First-principles data

- Cu2STe2Zr (space group C2/m): HISS+SOC computed bandgap 0.9 eV